| crystal | space group | system | method | remark | result |
|---|---|---|---|---|---|
| CaMgGe | Pnma | - | LDA | doubtful: it includes the strain energy of another functional's geometry | formation enthalpy -0.67 eV/atom |
| tetragonal CrZn6 | I4/mmm | cadmium-on-zinc substitution (site 1 of 2), 1 in 24 | GGA-PBEsol | - | substitution energy 0.46 eV |
| monoclinic Se2S | P21 | - | HSE06+D3(BJ) | - | theoretical largest E_g near the Fermi energy 2.291 eV; theoretical energy gap between occupied and unoccupied states 2.291 eV |
| KOsOBr4 | - | barium-on-potassium substitution in a sheet, 1 in 4 | r²SCAN+rVV10 | - | WF 6.48 eV |
| rhombohedral BiInMn2O6 | R3 | arsenic-on-bismuth substitution, 1 in 4 | r²SCAN | - | M_tot per cell 32 μB; maximum atom-resolved spin moment 3.995 μB |
| rhombohedral Sn6GeSi3 | R3m | neutral silicon vacancy defect (next to 3 Si and 1 Sn), 30-atom cell, from the pure elements | PET-OMat-S (machine-learned potential) | - | formation energy 1.51 eV |
| rhombohedral TaNbC2 | R3m | - | MS-PBEl | - | N(E) within ~0.4 eV of E_F 0.335 states/eV per atom |
| cubic HfIrCoIn(110) surface | F-43m | 4.5 Å film | r²SCAN | doubtful | N(E) within ~0.2 eV of E_F 0.502 states/eV per atom |
| orthorhombic Sc4PdGa3 | Pmm2 | - | r²SCAN | - | lattice parameter a 3.521 Å; b lattice parameter 4.194 Å; c 10.47 Å |
| tetragonal Sr2CuGe2O7 | P-421m | - | r²SCAN | - | magnetic moment per atom 0.08 μB per atom |
| tetragonal CoCu3Al4 | P4/mmm | mercury-on-aluminum substitution (next to 6 Al and 8 Cu), 1 in 16 | GGA-PBEsol | - | substitution energy 0.57 eV |
| scheelite-type SrMoO4 | I41/a | - | DD-r²SCANH | - | theoretical largest E_g near the Fermi energy 6.641 eV; theoretical energy gap between occupied and unoccupied states 6.641 eV |
| rhombohedral ZrNb3O6 | R-3 | - | HISS | - | theoretical largest E_g near the Fermi energy 2.360 eV; theoretical energy gap between occupied and unoccupied states 2.360 eV |
| monoclinic ZrPtSSe3 | Pm | - | r²SCAN+D3(BJ)-ATM | - | directionally averaged hole effective mass (harmonic mean) 0.574 m_e |
| orthorhombic TaNbMnB4(010) surface | Imm2 | 8.0 Å film | GGA-PBEsol | - | N(E) within ~0.2 eV of E_F 0.572 states/eV per atom; DOS spin polarization near E_F -0.12 %; maximum atom-resolved spin moment 2.318 μB |
| triclinic Mg6S4TeSe | P1 | - | PET-MAD-S 1.6 (machine-learned potential) | - | formation enthalpy -1.52 eV/atom |